DFT results

Within r2SCAN+rVV10, a surface Co atom (bonded to 9 Co, and to O of the adsorbate; 0.1 Å above the adsorbate-free surface's top heavy atom) beside intact adsorbed tricarbonyl(1,3-cyclohexadiene)ruthenium on bare Co(0001) (coverage 1.19 per nm²) is found to have a smallest bond length d(Co–Co) of 2.38 Å, a maximum bond distance r_max(Co–Co) of 2.50 Å and a Co–O(ads) bond length of 2.18 Å.